Computed values

r2SCAN run on Mn₆SSeTe₄ [P3m1] finished: maximum local spin moment = 4.521 Bohr magnetons
r2SCAN run on half-Heusler MgPtSn finished: density of states within about 0.2 eV of the Fermi energy = 0.412 states/eV per atom, mean Fermi velocity ⟨v_F⟩ = 10.01 10⁵ m/s, G_H = 35.87 GPa, VRH Young's modulus = 96.35 GPa, elastic constant C11 = 147.7 GPa, elastic constant C12 = 79.66 GPa
TPSS run on Y₂CoNi₄Si₃ [P-4m2], +2% strain along the [100] axis, no transverse cell relaxation finished: density of states within about 0.2 eV of the Fermi energy = 0.737 states/eV per atom, spin polarization near E_F = -10.93 %, maximum local spin moment = 1.670 Bohr magnetons
MACE-MPA-0 (machine-learned potential) run on Co₇Ni₅ [Pmm2] (remark: without LO-TO splitting) finished: maximum zone-center phonon frequency (no LO-TO splitting) = 260 1/cm